First-principles data

| Compound | System | Theory | Remark | Result |
|---|---|---|---|---|
| 4H-SiC (P63mc) with N on 6.25% of the Si sites (3.0×10²¹ cm⁻³) | periodic array of neutral dopants, site beside 4 C (quasi-cubic), at the undoped r2SCAN lattice, site symmetry m, no spin-orbit coupling | HSE06 on r2SCAN geometries | not checked against measurements; another form is close in energy, and other methods may prefer it; the valence band edge is ill-defined | shift on doping of the fourth-lowest level into which the valence band edge splits (minority spin) 1.741 eV; spectral weight of the fourth-lowest level into which the valence band edge splits (minority spin) 13 % |
| InGaZnO4 (R3m) with Ti on 25% of the Zn sites (3.1×10²¹ cm⁻³) | crystal with Ga and Zn in separate layers, periodic array of neutral dopants, at the undoped r2SCAN lattice, no spin-orbit coupling | r²SCAN | not checked against measurements; dopant states pin the Fermi level, so the carrier count is an estimate; the valence band edge is ill-defined | shift on doping of the fourth-lowest level into which the valence band edge splits (majority spin) -0.445 eV; spectral weight of the fourth-lowest level into which the valence band edge splits (majority spin) 37 %; shift on doping of the fifth-lowest level into which the valence band edge splits (majority spin) 5.134 eV; spectral weight of the fifth-lowest level into which the valence band edge splits (majority spin) 19 % |
| Si3Ge (P-4m2) with In on 1.04% of the Si sites (3.8×10²⁰ cm⁻³) | ordered alloy, periodic array of neutral dopants, site beside 2 Si and 2 Ge, at the undoped r2SCAN lattice, site symmetry mm2, no spin-orbit coupling | LAK on r2SCAN geometries | not checked against measurements; another form is close in energy, and other methods may prefer it | shift on doping of the fourth-lowest level into which the valence band edge splits 0.177 eV; spectral weight of the fourth-lowest level into which the valence band edge splits 37 % |